Computed values

Within RPBE//r2SCAN+rVV10, the etch step (*O)3SiBr + HF(g) + H2O(g) → (*O)2SiBrF + *OH + H2O(g) (HF breaking the Si-O back bond, with H2O as the proton's relay) on α-cristobalite SiO<sub>2</sub>(101) surface with 4.9 single silanols/nm² (simulation cell of 1.63 nm²) (remark: not checked against measurements; a better way to the gas may need less) is found to have an E<sub>des</sub> of the gaseous product of 0.34 eV.